At the HSE06 level, CoPtCuAl5 [P4mm] shows a calculated band gap E_g of 0.0 eV.